Task: estimate the transition-state theory on RPBE//r2SCAN+rVV10 result for the etch step (*C)3Si• + BCl3(g) → (*C)3SiCl + BCl2(g) (the dangling bond taking Cl from BCl3) on 4H-SiC(0001), with one H on each top Si atom (0.98 nm² cell) (remark: r2SCAN+rVV10 missed its lab check on barriers; on the hexagonally stacked one of this polytype's two terraces; semilocal DFT tends to lower or remove radicals' barriers).
Answer: log10 of the forward rate per vacant site (s⁻¹) from the gas at a reactant partial pressure of 1 Torr and 25 °C -15.9, log10 of the forward rate per vacant site (s⁻¹) from the gas at a reactant partial pressure of 1 Torr and 250 °C -8.2 and log10 of the forward rate per vacant site (s⁻¹) from the gas at a reactant partial pressure of 1 Torr and 600 °C -3.9

Task: estimate the transition-state theory on rev-vdW-DF2//r2SCAN+rVV10 result for the reaction AlMe3 → AlMe2* + Me* (dissociative adsorption) on uncovered GaAs(110) surface (1.35 nm² surface cell) (remark: r2SCAN+rVV10 missed its lab check on barriers).
Answer: log10 of the rate in s⁻¹ per unoccupied site for gas-phase reactant at 1 Torr crossing the barrier at 400 °C 4.0, log10 of the rate constant in s⁻¹ from the adsorbed state at 100 °C 9.5, log10 of the rate constant in s⁻¹ from the adsorbed state at 200 °C 10.2, log10 of the rate constant in s⁻¹ from the adsorbed state at 300 °C 10.7 and log10 of the rate constant in s⁻¹ from the adsorbed state at 400 °C 11.0

Task: estimate the transition-state theory on HSE06-D3(BJ)//r2SCAN+rVV10 with a ωB97M-V cluster correction result for the etch step (*Ge)2Ge(OH)2 + H2O(g) → (*Ge)Ge(OH)3 + *GeH (H2O breaking the Ge-Ge back bond; once the site has reacted with 1 H2O) on Ge(111) surface with each topmost Ge atom bonded to one H atom (1.25 nm² surface cell) (remark: r2SCAN+rVV10 missed its lab check on barriers).
Answer: log10 of the forward rate per vacant site (s⁻¹) from the gas at a reactant partial pressure of 1 Torr and 25 °C -18.1, log10 of the forward rate per vacant site (s⁻¹) from the gas at a reactant partial pressure of 1 Torr and 250 °C -9.5, log10 of the forward rate per vacant site (s⁻¹) from the gas at a reactant partial pressure of 1 Torr and 600 °C -4.7, log10 of the rate constant in s⁻¹ for reaction from the adsorbed state at 25 °C -14.0, log10 of the rate constant in s⁻¹ for reaction from the adsorbed state at 250 °C -2.7 and log10 of the rate constant in s⁻¹ for reaction from the adsorbed state at 600 °C 3.4

Task: estimate the transition-state theory on r2SCAN+rVV10 result for the reaction O-H* + TiI4 → O-TiI3* + HI (first ligand exchange) on α-Al2O3(0001) bearing 15.3 bridging OH per nm² (hydroxylated) (1.37 nm² supercell) (remark: this method missed its lab check on barriers; a higher saddle may lie on the way).
Answer: log10 of the gas-surface reaction rate per available site (s⁻¹) at a reactant partial pressure of 1 Torr and 400 °C 0.7, log10 of the rate constant (s⁻¹) for reaction from the adsorbed state at 100 °C -6.3, log10 of the rate constant (s⁻¹) for reaction from the adsorbed state at 200 °C -2.2, log10 of the rate constant (s⁻¹) for reaction from the adsorbed state at 300 °C 0.5 and log10 of the rate constant (s⁻¹) for reaction from the adsorbed state at 400 °C 2.5

Q: What does transition-state theory on HSE06-D3(BJ)//r2SCAN+rVV10 with a ωB97M-V cluster correction give for the etch step (*Si)(*SiH)2Si(CH3) + HCl(g) → (*Si)(*SiH)SiCl(CH3) + *SiH2 (HCl breaking the Si-Si chain bond) on Si(110) surface with each topmost Si atom bonded to one H atom (1.25 nm² surface cell) (remark: r2SCAN+rVV10 missed its lab check on barriers)?
A: The log10 of the forward rate per vacant site (s⁻¹) from the gas at a reactant partial pressure of 1 Torr and 25 °C is -27.3, the log10 of the forward rate per vacant site (s⁻¹) from the gas at a reactant partial pressure of 1 Torr and 250 °C is -14.5, the log10 of the forward rate per vacant site (s⁻¹) from the gas at a reactant partial pressure of 1 Torr and 600 °C is -7.5 and the log10 of the rate constant in s⁻¹ for reaction from the adsorbed state at 25 °C is -20.7.

Q: What does transition-state theory on HSE06-D3(BJ)//r2SCAN+rVV10 give for the reaction O-SiH2(SiH3)* + H2O → O-SiH2(OH)* + SiH4 (co-reactant's ligand exchange; following O-H* + Si3H8 → O-SiH2(SiH3)* + SiH4; the grafted Si is bonded to one O of the surface) on (101)-oriented alpha-cristobalite SiO2 with a silanol number of 4.9 OH/nm2 (all single silanols) (1.63 nm² supercell) (remark: r2SCAN+rVV10 missed its lab check on barriers)?
A: The log10 of the gas-surface reaction rate per available site (s⁻¹) at a reactant partial pressure of 1 Torr and 100 °C is -10.5, the log10 of the gas-surface reaction rate per available site (s⁻¹) at a reactant partial pressure of 1 Torr and 200 °C is -8.1, the log10 of the gas-surface reaction rate per available site (s⁻¹) at a reactant partial pressure of 1 Torr and 300 °C is -6.6, the log10 of the gas-surface reaction rate per available site (s⁻¹) at a reactant partial pressure of 1 Torr and 400 °C is -5.4, the log10 of the rate constant (s⁻¹) for reaction from the adsorbed state at 100 °C is -8.6 and the log10 of the rate constant (s⁻¹) for reaction from the adsorbed state at 200 °C is -4.4.

Q: What does transition-state theory on HSE06-D3(BJ)//r2SCAN+rVV10 give for the reaction OH* + MeOH → OMe* + H2O (surface group's replacement) on OH-terminated β-Ga2O3(010) with 5.8 terminal OH/nm² plus 5.8 bridging OH/nm² (1.37 nm² surface cell) (remark: not checked against measurements; the barrier may be largely the molecule's release from another site; the products lie above the transition state)?
A: The log10 of the rate in s⁻¹ per unoccupied site for gas-phase reactant at 1 Torr crossing the barrier at 100 °C is 4.1, the log10 of the rate in s⁻¹ per unoccupied site for gas-phase reactant at 1 Torr crossing the barrier at 200 °C is 3.4, the log10 of the rate in s⁻¹ per unoccupied site for gas-phase reactant at 1 Torr crossing the barrier at 300 °C is 3.0, the log10 of the rate in s⁻¹ per unoccupied site for gas-phase reactant at 1 Torr crossing the barrier at 400 °C is 2.7, the log10 of the rate constant in s⁻¹ from the adsorbed state at 100 °C is 5.0 and the log10 of the rate constant in s⁻¹ from the adsorbed state at 200 °C is 6.7.

Q: What does transition-state theory on HSE06-D3(BJ)//r2SCAN+rVV10 give for the etch step *GaBr + HBr(g) → *GaBr-Br + H (on 1 Sb), where Br is shared with Ga (HBr splitting its H-Br bond; once the site has reacted with 1 HBr) on unpassivated GaSb(110) surface (1.58 nm² surface cell) (remark: not checked against measurements; a barrierless path may exist; a higher saddle may lie on the way; the molecule first splits at other atoms; the saddle covers only a later part of the step)?
A: The log10 of the forward rate per vacant site (s⁻¹) from the gas at a reactant partial pressure of 1 Torr and 250 °C is 4.4, the log10 of the forward rate per vacant site (s⁻¹) from the gas at a reactant partial pressure of 1 Torr and 600 °C is 3.8, the log₁₀ k at 25 °C (barrier crossing from the start of the path, k in s⁻¹) is -4.9, the log₁₀ k at 250 °C (barrier crossing from the start of the path, k in s⁻¹) is 2.6 and the log₁₀ k at 600 °C (barrier crossing from the start of the path, k in s⁻¹) is 6.6.

Q: What does transition-state theory on rev-vdW-DF2//r2SCAN+rVV10 give for the reaction AsH3(g) + Cl* → AsH2* + HCl(g) (exchange with a surface group; the molecule's H atom bonds to the surface group's Cl atom, and the rest of the molecule stays on the surface) at a surface Ga atom on GaP(110), otherwise clean (a neighbouring P is H-terminated, 1.25 nm² supercell) (remark: not checked against measurements; the barrier may be largely the molecule's release from another site; the products lie above the transition state)?
A: The log10 of the gas-surface reaction rate per available site (s⁻¹) at a reactant partial pressure of 1 Torr and 400 °C is -1.3, the log10 of the gas-surface reaction rate per available site (s⁻¹) at a reactant partial pressure of 1 Torr and 550 °C is -0.6, the log10 of the gas-surface reaction rate per available site (s⁻¹) at a reactant partial pressure of 1 Torr and 700 °C is 0.0, the log10 of the rate constant (s⁻¹) for reaction from the adsorbed state at 400 °C is 3.8, the log10 of the rate constant (s⁻¹) for reaction from the adsorbed state at 550 °C is 5.5 and the log10 of the rate constant (s⁻¹) for reaction from the adsorbed state at 700 °C is 6.7.

Q: What does transition-state theory on RPBE//r2SCAN+rVV10 give for the etch step (*N)3Si(OH) + H2O(g) → (*N)2Si(OH)2 + *NH (H2O breaking the Si-N back bond) on amorphous Si3N4 surface terminated with 4.3 NH2 and 4.3 NH per nm² (1.16 nm² slab cell, reaction at the Si with starting bonds of 1.65 Å to O and 1.73, 1.78 and 1.79 Å to N, of which the 1.79 Å one is cleaved) (remark: r2SCAN+rVV10 missed its lab check on barriers; its edge-sharing tetrahedra may be unusually reactive; one patch of a glass that a learned potential made; one site of one small amorphous model; the surface is metastable, as it has a lower form)?
A: The log10 of the forward rate per vacant site (s⁻¹) from the gas at a reactant partial pressure of 1 Torr and 250 °C is -6.7, the log10 of the forward rate per vacant site (s⁻¹) from the gas at a reactant partial pressure of 1 Torr and 600 °C is -3.6, the log10 of the rate constant in s⁻¹ for reaction from the adsorbed state at 25 °C is -5.2 and the log10 of the rate constant in s⁻¹ for reaction from the adsorbed state at 250 °C is 2.3.

Task: estimate the transition-state theory on HSE06-D3(BJ)//r2SCAN+rVV10 result for the etch step CH3F(g) → CH3 (on 1 O) + F (on 3 Y) (CH3F breaking its C-F bond) on clean bixbyite-type Y2O3(111) (1.94 nm² surface cell) (remark: not checked against measurements).
Answer: log10 of the forward rate per vacant site (s⁻¹) from the gas at a reactant partial pressure of 1 Torr and 250 °C -7.9, log10 of the forward rate per vacant site (s⁻¹) from the gas at a reactant partial pressure of 1 Torr and 600 °C -3.5, log10 of the rate constant in s⁻¹ for reaction from the adsorbed state at 25 °C -16.7, log10 of the rate constant in s⁻¹ for reaction from the adsorbed state at 250 °C -4.3 and log10 of the rate constant in s⁻¹ for reaction from the adsorbed state at 600 °C 2.4

Task: estimate the transition-state theory on RPBE//r2SCAN+rVV10 result for the reaction O-AlEt2* + H2O → O-AlEt(OH)* + C2H6 (co-reactant's ligand exchange; following O-H* + AlEt3 → O-AlEt2* + C2H6; the grafted Al is bonded to two O of the surface) on monoclinic HfO2(001) hydroxylated to 7.6 bridging OH/nm² (1.06 nm² supercell) (remark: r2SCAN+rVV10 missed its lab check on barriers; the barrier may be largely the molecule's release from another site).
Answer: log10 of the gas-surface reaction rate per available site (s⁻¹) at a reactant partial pressure of 1 Torr and 200 °C -2.8, log10 of the gas-surface reaction rate per available site (s⁻¹) at a reactant partial pressure of 1 Torr and 300 °C -2.1, log10 of the gas-surface reaction rate per available site (s⁻¹) at a reactant partial pressure of 1 Torr and 400 °C -1.6, log10 of the rate constant (s⁻¹) for reaction from the adsorbed state at 100 °C 3.4, log10 of the rate constant (s⁻¹) for reaction from the adsorbed state at 200 °C 5.1 and log10 of the rate constant (s⁻¹) for reaction from the adsorbed state at 300 °C 6.2

Task: estimate the transition-state theory on ωB97M-V//r2SCAN+rVV10 result for the etch step H2O2(g) → H2O (near the surface, with no covalent bond to it) + O (on a further C and a further H), with the surface's C-H parted (the first reaction of H2O2 near the C-C dimer bond of (*C)2(*CH)CH) on H-saturated diamond(100)-(2×1) dimer rows, one H per dimer atom (1.01 nm² surface cell) (remark: r2SCAN+rVV10 missed its lab check on barriers; another bond may react more easily).
Answer: base-10 logarithm of the forward rate per unoccupied site in s⁻¹, from the gas at 1 Torr, 25 °C -27.1, base-10 logarithm of the forward rate per unoccupied site in s⁻¹, from the gas at 1 Torr, 250 °C -14.0, base-10 logarithm of the forward rate per unoccupied site in s⁻¹, from the gas at 1 Torr, 600 °C -6.7, log10 of the rate constant (s⁻¹) from the adsorbed state at 25 °C -20.3 and log10 of the rate constant (s⁻¹) from the adsorbed state at 250 °C -6.2

Q: What does transition-state theory on rev-vdW-DF2//r2SCAN+rVV10 give for the reaction O-InMe(dmp)* + H2O → O-In(OH)(dmp)* + CH4 (co-reactant's ligand exchange; following O-H* + InMe2(dmp) → O-InMe(dmp)* + CH4; the grafted In is bonded to one O and one OH of the surface; dmp = 3-dimethylaminopropyl) on hydroxylated wurtzite ZnO(0001) with 5.6 bridging OH/nm² (1.08 nm² surface cell) (remark: r2SCAN+rVV10 missed its lab check on barriers; a higher saddle may lie on the way; other bonds change too; the polar slab has an unscreened field; the reference surface relaxed to a lower form)?
A: The log10 of the rate in s⁻¹ per unoccupied site for gas-phase reactant at 1 Torr crossing the barrier at 200 °C is -3.0, the log10 of the rate in s⁻¹ per unoccupied site for gas-phase reactant at 1 Torr crossing the barrier at 300 °C is -2.1, the log10 of the rate in s⁻¹ per unoccupied site for gas-phase reactant at 1 Torr crossing the barrier at 400 °C is -1.5, the log10 of the rate constant in s⁻¹ from the adsorbed state at 100 °C is -4.7, the log10 of the rate constant in s⁻¹ from the adsorbed state at 200 °C is -0.8 and the log10 of the rate constant in s⁻¹ from the adsorbed state at 300 °C is 1.8.

Task: estimate the transition-state theory on HSE06-D3(BJ)//r2SCAN+rVV10 result for the reaction GeH4(g) + H* → GeH3* + H2(g) (exchange with a surface group; the molecule's H atom bonds to the surface group's H atom, and the rest of the molecule stays on the surface) at a surface Ga atom on H-covered GaN(0001) (H on three top atoms in four, 1.05 nm² cell) (remark: not checked against measurements).
Answer: log10 of the rate in s⁻¹ per unoccupied site for gas-phase reactant at 1 Torr crossing the barrier at 700 °C 1.6, log10 of the rate in s⁻¹ per unoccupied site for gas-phase reactant at 1 Torr crossing the barrier at 900 °C 1.9, log10 of the rate in s⁻¹ per unoccupied site for gas-phase reactant at 1 Torr crossing the barrier at 1100 °C 2.2, log10 of the rate constant in s⁻¹ from the adsorbed state at 700 °C 6.8, log10 of the rate constant in s⁻¹ from the adsorbed state at 900 °C 7.7 and log10 of the rate constant in s⁻¹ from the adsorbed state at 1100 °C 8.3

Task: estimate the transition-state theory on ωB97M-V//r2SCAN+rVV10 result for the reaction NH3(g) + CH3* → NH2* + CH4(g) (exchange with a surface group; the molecule's H atom bonds to the surface group's C atom, and the rest of the molecule stays on the surface) at a surface Ga atom on clean GaN(10-10) but for one Sc atom in the closest like top site not directly bonded to the site (with an H-terminated N neighbour, 1.32 nm² supercell) (remark: not checked against measurements; the barrier may be largely the molecule's release from another site).
Answer: log10 of the rate in s⁻¹ per unoccupied site for gas-phase reactant at 1 Torr crossing the barrier at 700 °C 0.6, log10 of the rate in s⁻¹ per unoccupied site for gas-phase reactant at 1 Torr crossing the barrier at 900 °C 0.8, log10 of the rate in s⁻¹ per unoccupied site for gas-phase reactant at 1 Torr crossing the barrier at 1100 °C 0.9, log10 of the rate constant in s⁻¹ from the adsorbed state at 700 °C 4.3, log10 of the rate constant in s⁻¹ from the adsorbed state at 900 °C 5.7 and log10 of the rate constant in s⁻¹ from the adsorbed state at 1100 °C 6.7